Computed values

Calculations on Si2Cl6 adsorbed on a full inhibitor layer of aniline (bound by aniline → C6H6N* + ½ H2; 2.0 per nm²), less one molecule per cell, on bare W(110) surface (1.48 nm² supercell) with r2SCAN+rVV10 (remark: not checked against measurements; a better pose may have been missed) yield a molecular adsorption energy (negative if bound) of -0.81 eV.
Calculations on a vacancy of O in alpha-quartz SiO2 (P3221) (charge -1, spin 1/2, about C1 symmetry, nucleus: O with 2 Si at 1.60 to 1.61 Å, 3.79 Å from the atom with the most spin) with PBEsol on HSE06 geometries (remark: a lower, rearranged state exists) yield an isotropic ¹⁷O hyperfine coupling a of -11.1 MHz, an axial ¹⁷O hyperfine coupling b (A∥ = a + 2b) of -0.66 MHz, a quadrupole coupling eQVzz/h of ¹⁷O of -5.28 MHz and a net spin on the atom (in its Voronoi cell) of 0.022 electrons.
With r2SCAN ΔSCF on r2SCAN+rVV10 geometries, we obtain for an O atom (in OH; bonded to H, and to Si of the surface) of reacted H2O2 (split into O (on Si), OH (on Si) and H2O (with OH from the slab, with no bond to the surface)) on Si0.5Ge0.5(100) surface with OH bound to the Si atom and H to the Ge atom of each dimer, on alternating sides of the row (coverage = 0.82/nm2) (remark: not checked against measurements; one random arrangement of the alloy; other products may be lower) a core-level O 1s binding-energy shift (relative to O bonded to H and O in gaseous H2O2) of -4.24 eV, an initial-state part of the O 1s shift (relative to O bonded to H and O in gaseous H2O2) of -1.51 eV and a final-state (screening) part of the O 1s shift (relative to O bonded to H and O in gaseous H2O2) of -2.73 eV.
With r2SCAN ΔSCF on r2SCAN+rVV10 geometries, we obtain for a surface Ru atom (bonded to H, 6 Al and 4 Ru, and to 2 C of the adsorbate; 0.2 Å above the adsorbate-free surface's top heavy atom; one of 2 alike) beside reacted GaEt3 (split into C2H5Ga (on Al and Ru) and 2 × C2H5 (on Ru)) on RuAl(110) (clean surface) (coverage = 1.00/nm2) (remark: its lab check passed, but had no case like this; other products may be lower) a core-level Ru 3d5/2 binding-energy shift (relative to the substrate's own line) of 0.48 eV, an initial-state part of the Ru 3d5/2 shift (relative to the substrate's own line) of 0.50 eV and a final-state (screening) part of the Ru 3d5/2 shift (relative to the substrate's own line) of -0.02 eV.
Calculations on RuCl4(ad) + SiH3(ad) → RuCl3(ad) + SiH3Cl(ad) on RuSi(110) (CsCl prototype, Ru/Si termination) with RPBE//rev-vdW-DF2 (remark: this method puts whole depositions too far uphill) yield a reaction energy (each species adsorbed separately) of -0.77 eV.
Calculations on the aqueous conversion of [Ti(C7H5O2)(OH)3(H2O)2] (distorted octahedral, singlet, ligand bound by 1 carboxyl O) to [Ti(C7H5O2)(OH)3(H2O)] (octahedral, singlet, ligand bound by 2 carboxyl O) (balanced by liquid water; ligand, in any protonation state: benzoate) with PBE0-D3(BJ)/SMD//B3LYP-D4 with no outer waters (remark: not checked against measurements) yield a standard Gibbs energy change at 25 °C of -5.1 kJ/mol.
Calculations on the N-H pair (N_i–H_i) in diamond cubic silicon (charge 0, C1 symmetry, local vibrational mode: the 2nd highest of 4, a bend or wag of H across its bond to N) with PBEsol at r2SCAN's lattice (remark: the structure may be metastable in r2SCAN) yield a harmonic wavenumber (64-site cell, one k-point) of 1170 cm-1.
With PBE0-D3(BJ)//ωB97X-D3(BJ), we obtain for dissociative electron capture by gaseous GeH3 to give GeH2⁻ and atomic hydrogen (remark: not checked against measurements) a thermochemical threshold energy at 0 K of 1.29 eV.
Calculations on interstitial Li in alpha-Al2O3 (R-3c) (charge +1, no free-carrier scattering, averaged over directions) with r2SCAN + T-matrix and Boltzmann transport (remark: this method missed its lab check on dopants that give free carriers; the defect's scattering is probably a little low) yield a lattice thermal conductivity at 300 K (1e17 defects/cm³) of 39.5 W/(m K), a lattice thermal conductivity at 300 K (1e18 defects/cm³) of 39.5 W/(m K), a lattice thermal conductivity at 300 K (1e19 defects/cm³) of 39.1 W/(m K), a lattice thermal conductivity at 300 K (1e20 defects/cm³) of 36.4 W/(m K) and a lattice thermal conductivity at 300 K (1e21 defects/cm³) of 27.0 W/(m K).
With RPBE, we obtain for an isolated Cu adatom at an Ru-alloyed B-type step edge on Cu(111) (Ru in alternate edge sites) (remark: the same calculation in r2SCAN+rVV10 missed its lab check on barriers; the added element's arrangement is assumed) a hopping barrier on the upper terrace of 0.048 eV, a hopping barrier along the step's foot of 0.307 eV, a barrier for descending the step by a hop, from its upper edge of 0.239 eV, a Ehrlich-Schwoebel barrier by a hop (descent saddle less terrace saddle) of 0.009 eV, a barrier for descending the step by exchange, from its upper edge of 0.096 eV and a Ehrlich-Schwoebel barrier by exchange (descent saddle less terrace saddle) of -0.134 eV.
With PBE0-D3(BJ), we obtain for gaseous La(allyl)3 a shortest La-C distance (centre to ligand) of 2.650 Å, a longest La-C distance (centre to ligand) of 2.761 Å, an intrinsic atomic orbital charge on the central La of 1.11 e and a Bader charge on the central La of 1.82 e.
Calculations on Ni-doped polar orthorhombic Hf0.5Zr0.5O2 (Pca2₁) with Ni on 6.25% of cation sites and charge-compensating vacancies on 3.12% of O sites (zero stress, single Hf15Zr15Ni2O62 SQS, single domain, axis 1 ∥ long axis, axis 3 ∥ P (fluorite reference)) with r2SCAN+rVV10 (remark: not checked against measurements) yield an elastic constant C11 of 353 GPa, an elastic constant C22 of 379 GPa, an elastic constant C33 of 390 GPa, an elastic constant C23 of 133 GPa, an elastic constant C13 of 113 GPa and an elastic constant C12 of 144 GPa.
With PBEsol ΔSCF on r2SCAN+rVV10 geometries, we obtain for a C atom (bonded to 3 H and C) of gaseous iodoethane (EtI) (isolated molecule) a core-level C 1s binding energy (from the vacuum level, calibrated to one measured line) of 291.10 eV and a core-level C 1s binding-energy shift (relative to C bonded to 4 H in gaseous CH4) of 0.26 eV.
Calculations on tetragonal ZrO2 (P42/nmc) with cation sites 6.25% occupied by Sc and O sites 1.56% vacant for compensation and 1.56% vacant uncompensated (stress-free, Zr30Sc2O62 SQS supercell, one configuration) with r2SCAN+rVV10 yield a volume per cation site of 33.33 Å³.
Calculations on the reaction CHC* → CH* + C* on Ru(0001) precovered with 3.9 N per nm² (1.02 nm² cell) with harmonic transition-state theory on r2SCAN+rVV10//rev-vdW-DF2 (remark: the same calculation in rev-vdW-DF2 missed its lab check on clean surfaces' barriers; the layer rearranges into a higher form than its reference, and a lower one may exist; the search may have missed a lower arrangement of the layer) yield a log10 of the forward rate constant in s⁻¹ (200 °C) of -0.1, a log10 of the forward rate constant in s⁻¹ (300 °C) of 2.2, a log10 of the forward rate constant in s⁻¹ (400 °C) of 3.8 and a log10 of the backward rate constant in s⁻¹ (300 °C, per site at unit coverages) of 4.9.
Calculations on a surface O atom (bonded to 2 Mo, and to Hf of the adsorbate; 0.5 Å above the adsorbate-free surface's top heavy atom) beside the adsorbed product of the step HfCl4 → HfCl3* + Cl* on Mo(110) slab with a p(2×1) array of O adatoms in threefold-coordinated hollows (½ monolayer) (coverage = 0.89/nm2) with r2SCAN ΔSCF on r2SCAN+rVV10 geometries (remark: its lab check passed, but had no case like this; the product may have lower forms) yield a core-level O 1s binding energy (from the Fermi level, calibrated to one measured line) of 530.39 eV.